interstitial hydrogen in amorphous InGaZnO₄ quenched at 3 K/ps, H in a hydroxyl, charge state q = -1, hydroxyl O attached to Ga at 1.87 Å and to Zn at 2.01 Å, next O 2.49 Å from this H by r2SCAN (remark: a learned potential made the glass; this method's wavenumbers just missed their lab check) => ω(O-H), harmonic stretch 3684 cm-1, d_O-H 0.969 Å, Bader charge of H 0.58 e
hydrogen interstitial (H_i) in a-In-Ga-Zn-O with In:Ga:Zn = 1:4:1, charge +1, hydroxyl O bonded to Ga at 1.97 and 2.03 Å, next O at 2.06 Å from H by r2SCAN (remark: a learned potential made the glass; this method's wavenumbers just missed their lab check) => ω(O-H), harmonic stretch 3546 cm-1, d_O-H 0.976 Å, Bader charge of H 0.60 e